When K2CdPbPSb (Pm, no. 6) (superlattice with a 1 + 1 repeat) is calculated with PBE, the average bond length from Pb to its 3 closest atoms is 2.930 angstrom and the average bond length from Cd to its 3 closest atoms is 2.714 angstrom.